First-principles data

crystal	system	theory	remark	initial-state Ga 1s binding-energy shift (relative to its element's mean in the defect-free film) [eV]	initial-state Ga 1s binding-energy shift (relative to the same atom without the defect) [eV]
melt-quenched amorphous InGaZnO4 (quench rate 270 K/ps)	Ga atom (bonded to 5 O; 3.89 Å from the defect) at interstitial H (charge -1; as H on metal; nearest metals Ga at 1.7 Å, In at 2.3 Å, Ga at 2.5 Å, Ga at 2.6 Å and Zn at 3.1 Å)	r²SCAN	not checked against measurements; a learned potential made the glass; usually not the lowest form at this charge; without the cell's charged background, about 0.2 eV higher per unit of positive charge; with the core hole its sign may differ	-0.23	-0.10